compound, symmetry, system, method, remark, principal ²⁷Al hyperfine coupling of smallest magnitude [MHz], intermediate-magnitude principal value of the ²⁷Al hyperfine tensor [MHz], ²⁷Al principal hyperfine constant Aii (largest in magnitude) [MHz]
α-aluminum oxide, -, "complex of magnesium at the aluminum position and magnesium at the aluminum position, charge 0, spin 1, about Ci symmetry, nucleus: Al with 6 O at 1.83 to 2.01 Å, 1.84 Å from the atom with the most spin, mean of 2 alike", HSE, the isotropic part lacks core polarization, -11.0, -12.6, -12.9
wurtzite AlN, P63mc, "Pd on Al's site, charge -2, spin 1/2, about Cs symmetry, nucleus: Al with 4 N at 1.81 to 1.91 Å, 3.2 Å from the atom with the most spin", HSE, the isotropic part lacks core polarization, 1.98, 2.60, 3.78